First-principles data

formula & space group & system & method & remark & result \\
\hline
PtSeTe & P3m1, No. 156 & sheet, 3-layer stack & optB88-vdW & - & density of states N(E) averaged over approximately E$_{F}$ ± 0.2 eV 0.277 states/eV per atom \\
IrRu$_{2}$ (100) surface & Immm, No. 71 & film 9.5 angstroms in thickness & DFT (PBE) & - & density of states N(E) averaged over approximately E$_{F}$ ± 0.2 eV 1.345 states/eV per atom \\
LiIrGa2 & Fm-3m & (110) surface, 6.4 Å film & DFT (PBEsol) & - & density of states N(E) averaged over approximately E$_{F}$ ± 0.2 eV 0.366 states/eV per atom \\
Hf$_{3}$P$_{2}$ (010) surface & Pnma, No. 62 & film 7.1 angstroms in thickness & DFT (PBEsol) & - & density of states N(E) averaged over approximately E$_{F}$ ± 0.2 eV 0.693 states/eV per atom \\
RhCo & - & (100) film, about 8 Å thick ({0001} on the underlying hexagonal axes), with Al for the outermost Co & DFT (r2SCAN) & - & density of states N(E) averaged over approximately E$_{F}$ ± 0.2 eV 0.710 states/eV per atom; DOS spin polarization near E$_{F}$ -23.48 %; largest atomic spin magnetic moment 2.100 Bohr magnetons \\
As & Cmce & sheet, 3 layers & DFT (r2SCAN) & - & density of states N(E) averaged over approximately E$_{F}$ ± 0.2 eV 0.039 states/eV per atom \\
IrMn$_{3}$ (10-10) surface & P6$_{3}$/mmc, No. 194 & film 8.9 angstroms in thickness & WC & doubtful & density of states N(E) averaged over approximately E$_{F}$ ± 0.2 eV 1.016 states/eV per atom \\
Ru2NiSi6 & Immm & (100) surface, 7.7 Å film & DFT (r2SCAN) & - & density of states N(E) averaged over approximately E$_{F}$ ± 0.2 eV 0.367 states/eV per atom \\